PET-OMAD-S (machine-learned potential) gives ordered Cd0.25Hg0.5Zn0.25S (No. 156) a polycrystalline shear modulus in the Voigt-Reuss-Hill approximation of 17.84 GPa, an E_VRH of 48.78 GPa, a C11 of 82.34 GPa, a C12 of 51.02 GPa, a C13 of 44.29 GPa and a C33 of 110.4 GPa.
EAM (force field) gives NiPt5Fe2 intermetallic (No. 139) ((001) in-plane biaxial strain of -3.6%, no out-of-plane cell relaxation) a wavenumber of the lowest-lying optical phonon at the Brillouin zone centre (negative if imaginary) of 53.70 1/cm.
MS2 predicts that FeCoAl2 intermetallic (No. 225) (external pressure of 10 GPa) has a density of electronic states g(E) within roughly 0.2 eV on either side of the Fermi level of 0.406 states/eV per atom and a Fermi-surface average of v_F of 5.047 10⁵ m/s.
r2SCAN gives the barium gold phosphide Ba2AuP (No. 225) (under biaxial strain of -1.5% in the (111) plane) a unit-cell parameter a of 7.843 Å, a crystallographic density D_x of 6.925 g/cc, a mean nearest-neighbour (NN) spacing of 3.372 Å, a minimum first-shell coordination distance d_min of Ba of 3.371 Å, a maximum first-shell bond length around barium of 3.468 Å and an ε_zz (z normal to the (111) plane) of 1.485 %.
HSE06 gives ordered TiTaSi0.25Ge0.75 (No. 38) (under biaxial strain of -1.2% in the (100) plane) a V/N of 16 A^3/atom.
r2SCAN predicts that vacancy-ordered double perovskite Cs2ZrBr6 (remark: without LO-TO splitting) has a highest Γ-point phonon frequency of 224 1/cm.
r2SCAN gives AgPt2Zn2Ga2 intermetallic (No. 166) a resistivity ρ at 300 K of 12 μΩ-cm.
PBEsol predicts that AgTlSe (Pnma) (remark: without LO-TO splitting) has a highest Γ-point phonon frequency of 161 1/cm.